r2SCAN+rVV10 gives the etch step *InF + *O + HF(g) + HF(g) → *InF-F + *O-H + HF(g) (HF splitting its H-F bond over InF and O, with a second HF as the proton's relay) on fluorinated C-type (bixbyite) In2O3(111) with 3.4 μ-F per nm² (at a site with one In that starts bonded to O at 2.15, O at 2.16, O at 2.20, O at 2.25, O at 2.27 and F at 2.28 Å, 1.78 nm² cell) a bond length d_In–F in the product for the bond formed in the reaction of 2.04 Å and a bond length d_O–H in the product for the bond formed in the reaction of 1.00 Å.